DFT results

a free-standing (101) film of 6 cation layers cut from tetragonal (P42/nmc) Hf0.5Zr0.5O2 (indexed on a 3.6 × 3.6 × 5.2 Å cell, Hf and Zr in alternate planes, with 2 H2O taken up on each face, doped with 1 Sr for Hf and 1 O vacancy per 45 Å² cell, dopants in the second cation layer at the face with the higher vacuum level before doping) was studied in one-shot HSE06 on r2SCAN+rVV10 orbitals and geometries (remark: not checked against measurements; includes a lasting rearrangement of the host), where its energy to dissolve NaCl-structure SrO in the host and precipitate monoclinic HfO2 equals -0.505 eV per Sr. the gas-phase dissociation Sb(OH)(OiPr)2 → Sb(OH)(OiPr) + OiPr was studied in PBE0-D3(BJ)//ωB97X-D3(BJ) (remark: not checked against measurements), where its bond dissociation energy (BDE) at 0 K equals 3.21 eV. Within DD-r2SCAN, Ca on Ga's site next to Cd on Ga's site in wurtzite GaN (space group P63mc) (net spin 1 μB at charge -1 and 0 μB at charge -2, in a metastable form at charge -2) (remark: the pair isn't bound at some charges; such values missed their lab check) is found to have a lattice relaxation energy in charge state -1, starting from the relaxed structure of charge state -2 of 0.54 eV, a SHR in charge state -1, from the geometry of charge state -2 of 16, an accepting-mode phonon energy ħΩ for charge state -1, along the -1/-2 configuration coordinate of 28 meV, a lattice relaxation energy in charge state -2, starting from the relaxed structure of charge state -1 of 0.60 eV, a SHR in charge state -2, from the geometry of charge state -1 of 17 and an accepting-mode phonon energy ħΩ for charge state -2, along the -1/-2 configuration coordinate of 30 meV. A gain peak (mostly the antisymmetric C-H stretch of CH3 bonded to Si) in the infrared difference spectrum (after less before, reacting groups only, field normal to the surface, 20 cm-1 line width) of the step SiMe2(NMe2)2 → SiMe2(NMe2)* + NMe2* on clean (-111) surface of HfO2 in the monoclinic phase (1.3 nm² cell) was studied in r2SCAN+rVV10 (remark: not checked against measurements; the product may have lower forms), where its increase in IIR per cell, reported as one line of the same peak amplitude equals 9.1 km/mol.